{"compound": "UFe6Ge6", "space_group": "#191", "method": "HSE06", "magnetic moment per atom [Bohr magnetons per atom]": 1.37}